First-principles data

cristobalite-like BPO4, germanium dopant on a boron site, 1 in every 5 substituted by DFT-PBE => net spin moment of the cell 1 μB, largest spin moment on one atom 0.244 μB
w-BN, neutral vacancy on the nitrogen sublattice, calculated in a cell of 36 atoms by DFT-PBEsol => net spin moment of the cell 0.968 μB, largest spin moment on one atom 0.279 μB
layered LiCoO2 in R-3m, neutral vacancy on the lithium sublattice, calculated in a cell of 28 atoms by DFT-PBEsol => net spin moment of the cell 1 μB, largest spin moment on one atom 0.125 μB
HfTi3O8 in Immm, vanadium dopant on a titanium site (site 1 of 2), 1 in every 9 substituted by DFT-r2SCAN => net spin moment of the cell 1 μB, largest spin moment on one atom 0.791 μB
In2Ga2SSe3 in P3m1, germanium dopant on a gallium site (next to 1 Ga and 3 Se), 1 in every 8 substituted by PBE+D3(BJ) (remark: doubtful: the moment doesn't fit the electron count, so bands are partly filled on this k-mesh) => net spin moment of the cell 0.557 μB, largest spin moment on one atom 0.088 μB
CaCrO4 in I41/amd, neutral vacancy on the calcium sublattice, calculated in a cell of 36 atoms by DFT-PBE => net spin moment of the cell 2 μB, largest spin moment on one atom 0.142 μB
SnBi2Sb2Te7 in P-3m1, neutral vacancy on the bismuth sublattice, calculated in a cell of 36 atoms by PBE0 => net spin moment of the cell 0.999 μB, largest spin moment on one atom 0.062 μB
SiCO4 in C2221, aluminum dopant on a silicon site, 1 in every 4 substituted by DFT-PBEsol => net spin moment of the cell 0.967 μB, largest spin moment on one atom 0.124 μB